We ran r²SCAN on Pd(C) in cubic carbon (C) [Fd-3m, cubic] (ground-state configuration in each charge state) and found that its lowest principal value of the elastic dipole (positive if it expands the crystal) (charge +1, Fermi level at the valence band top) is 30.5 eV, its middle principal value of the elastic dipole (positive if it expands the crystal) (charge +1, Fermi level at the valence band top) is 30.5 eV and its highest principal value of the elastic dipole (positive if it expands the crystal) (charge +1, Fermi level at the valence band top) is 44.0 eV.

When B on Si's site next to Cl on C's site in 4H-SiC [P63mc] (in its lowest form at each charge) is calculated with DD-r2SCAN (remark: not checked against measurements), the lowest principal value of the elastic dipole (positive if it expands the crystal) (charge +2, Fermi level at the valence band top) is -3.2 eV, the middle principal value of the elastic dipole (positive if it expands the crystal) (charge +2, Fermi level at the valence band top) is 5.8 eV and the highest principal value of the elastic dipole (positive if it expands the crystal) (charge +2, Fermi level at the valence band top) is 13.1 eV.

When S on As's site next to Zn on Ga's site in zinc-blende GaAs [F-43m] (in its lowest form at each charge) is calculated with r²SCAN, the lowest principal value of the elastic dipole (positive if it expands the crystal) (charge 0) is -2.4 eV, the middle principal value of the elastic dipole (positive if it expands the crystal) (charge 0) is -2.1 eV and the highest principal value of the elastic dipole (positive if it expands the crystal) (charge 0) is -2.1 eV.

We ran HSEsol on Y on Al's site next to Zn on Al's site in α-Al2O3 [R-3c] (in its lowest form at each charge) (remark: the supercell may bias an open shell's anisotropy; not checked against measurements) and found that its lowest principal value of the elastic dipole (positive if it expands the crystal) (charge +1, Fermi level at the valence band top) is 26.1 eV, its middle principal value of the elastic dipole (positive if it expands the crystal) (charge +1, Fermi level at the valence band top) is 29.8 eV and its highest principal value of the elastic dipole (positive if it expands the crystal) (charge +1, Fermi level at the valence band top) is 35.3 eV.